Computed values

Within HSE12s, Mg substituting for Sn in Ca2SnO4 (Pbam) (1 in 4) is found to have a calculated max. energy gap near EF of 2.761 eV, a calculated E_LUMO − E_HOMO of 1.845 eV, a total magnetic moment per cell of 2 μ_B and a largest local magnetic moment (spin contribution) of 0.825 μ_B. In the lab, undoped Ca2SnO4 (Pbam) shows a band gap of 5.05 eV.